Calculated properties

Task: estimate the r²SCAN result for Sr2CaWO6 (C2/m).
Answer: average Bader charge of Sr 1.64 e, average Bader charge of Ca 1.57 e, average Bader charge of W 3.15 e and average Bader charge of O -1.33 e

Q: What does r²SCAN give for ScZrZn2 (Cmcm)?
A: The average Bader charge of Sc is 1.44 e, the average Bader charge of Zr is 1.08 e and the average Bader charge of Zn is -1.26 e.

Q: What does r²SCAN give for tetragonal La2Pt4InAl3 intermetallic (P-4m2, #115)?
A: The number of electrons in occupied 5s states per In atom is 1.1, the In 5s-band center vs. E_F (occupied states) is -6.07 eV, the number of electrons in occupied 5p states per In atom is 2.1, the In 5p-band center vs. E_F (occupied states) is -3.20 eV, the number of electrons in occupied 3p states per Al atom is 2.1 and the Al 3p-band center vs. E_F (occupied states) is -3.21 eV.

Q: What does r²SCAN give for tetragonal scandium iron cobalt phosphide ScFeCoP2 (I-4m2, #119)?
A: The density of states at the Fermi level is 0.45 per eV per atom.